Calculated properties

We ran rev-vdW-DF2 on O2 on rhodium(111) with a Me-amd precoverage of 2.5 per nm² (1.57 nm² cell, Me-amd: N,N'-dimethylacetamidinate) and found that its shortest O–Rh bond length between adsorbate and surface is 1.99 Å and its adsorbate O–O bond length is 1.45 Å.